Formula & Functional & Remark & n-SBH [eV] & p-SBH [eV] \\
\hline
Ru2Si on GaAs(110) & r2SCAN with HSE06 band edges & this method failed a lab check: a barrier's change between two contacts on one III–V crystal; this method failed a lab check: a barrier's change between two nitrides or other such compounds on Si or Ge & 0.542 & 0.683 \\
zirconium(0001) (P6$_{3}$/mmc) contact to hafnium trisulfide (001) (P2$_{1}$/m) & r2SCAN+rVV10 with HSE06 band edges & this method failed a lab check: a barrier's change between two metals on one substrate & -0.0562 & 1.99 \\
Pt$_{3}$Ge(112) (I4/mcm) contact to aluminum arsenide (110) (F$\bar{4}$3m) & r2SCAN+rVV10 with HSE06 band edges & this method failed a lab check: a barrier's change between two metals on one substrate & 0.779 & 1.20 \\
ML α-In$_{2}$Se$_{3}$ (tetrahedral indium down) contacted by palladium(111) & r2SCAN+rVV10 with HSE06 band edges & this method failed a lab check: a barrier's change between two contacts, against spectra & 0.633 & 0.905 \\
niobium-germanium(100) (Pm$\bar{3}$n) contact to GeAsSe(001) (Pnna) & r2SCAN+rVV10 with HSE06 band edges & this method failed a lab check: a barrier's change between two metals on one substrate & 1.56 & 0.715 \\
tantalum(110) (Im$\bar{3}$m) contact to zinc chloride (110) (Pna2$_{1}$), lattice match 3 & r2SCAN+rVV10 with HSE06 band edges & this method failed a lab check: a barrier's change between two metals on one substrate & 1.21 & 4.36 \\
titanium nitride (100) (Fm$\bar{3}$m) contact to lanthanum oxytelluride (103) (I4/mmm) & r2SCAN+rVV10 with HSE06 band edges & this method failed a lab check: a barrier's change between two metals on one substrate & 1.05 & 1.56 \\
molybdenum(100) (Im$\bar{3}$m) contact to barium hexafluorostannate (10$\bar{1}$0) (R$\bar{3}$) & r2SCAN+rVV10 with HSE06 band edges & this method failed a lab check: a barrier's change between two metals on one substrate & 1.38 & 6.37 \\
silver(110) (Fm$\bar{3}$m) contact to sodium tetrafluoroaluminate (010) (Cmcm) & r2SCAN+rVV10 with HSE06 band edges & this method failed a lab check: a barrier's change between two metals on one substrate & 2.88 & 6.42 \\
dititanium oxide (10$\bar{1}$0) (P$\bar{3}$m1) contact to LSO(20$\bar{1}$) (C2/c) & r2SCAN+rVV10 with HSE06 band edges & this method failed a lab check: a barrier's change between two metals on one substrate & 1.57 & 4.94 \\
ML MoSSe (S side down) contacted by Td-MoTe$_{2}$ & r2SCAN+rVV10 with HSE06 band edges & this method failed a lab check: a barrier's change between two contacts, against spectra & 0.401 & 1.55 \\
Pnma NiGe(001) on F-43m BeSe(100) & r2SCAN+rVV10 with HSE06 band edges & this method failed a lab check: a barrier's change between two metals on one substrate & 1.71 & 1.63 \\
I4/mmm NbPd3(001) on I41/amd NbBO4(110) & r2SCAN+rVV10 with HSE06 band edges & this method failed a lab check: a barrier's change between two metals on one substrate & 0.603 & 3.70 \\
Pm-3m ZrRu(110) on Pnma YScO3(001) & r2SCAN+rVV10 with HSE06 band edges & this method failed a lab check: a barrier's change between two metals on one substrate & 2.57 & 3.73 \\
cobalt disilicide (110) (Fm$\bar{3}$m) contact to silver gallium selenide (101) (I$\bar{4}$2d) & r2SCAN+rVV10 with HSE06 band edges & this method failed a lab check: a barrier's change between two metals on one substrate & 0.381 & 1.01 \\
zirconium diboride (0001) (P6/mmm) contact to gallium selenide (0001) (P6$_{3}$/mmc) & r2SCAN+rVV10 with HSE06 band edges & this method failed a lab check: a barrier's change between two metals on one substrate & 1.00 & 0.793 \\
tungsten disilicide (101) (I4/mmm) contact to selenium(10$\bar{1}$0) (P3$_{1}$21) & r2SCAN+rVV10 with HSE06 band edges & this method failed a lab check: a barrier's change between two metals on one substrate & 0.241 & 1.33 \\
chromium on a Ga$_{2}$AsSb(110) substrate & r2SCAN with HSE06 band edges & this method failed a lab check: a barrier's change between two contacts on one III–V crystal; this method failed a lab check: a barrier's change between two nitrides or other such compounds on Si or Ge & -0.0347 & 0.446 \\
tungsten diphosphide (021) (Cmc2$_{1}$) contact to magnesium hydride (110) (P4$_{2}$/mnm) & r2SCAN+rVV10 with HSE06 band edges & this method failed a lab check: a barrier's change between two metals on one substrate & 1.22 & 3.66 \\
titanium aluminide (001) (P4/mmm) contact to lanthanum indate (100) (Pnma) & r2SCAN+rVV10 with HSE06 band edges & this method failed a lab check: a barrier's change between two metals on one substrate & 0.206 & 4.14 \\
sodium on a SiGe(100) substrate & r2SCAN with HSE06 band edges & - & 0.865 & 0.170 \\
erbium on a SiGe(100) substrate & r2SCAN with HSE06 band edges & 4f levels left out & 0.249 & 0.786 \\
aluminum(100) (Fm$\bar{3}$m) contact to magnesium silicon arsenide (101) (I$\bar{4}$2d) & r2SCAN+rVV10 with HSE06 band edges & this method failed a lab check: a barrier's change between two metals on one substrate & 0.836 & 0.920 \\
aluminum(111) (Fm$\bar{3}$m) contact to CaCd$_{2}$As$_{2}$(0001) (P$\bar{3}$m1) & r2SCAN+rVV10 with HSE06 band edges & this method failed a lab check: a barrier's change between two metals on one substrate & 0.843 & 0.0626 \\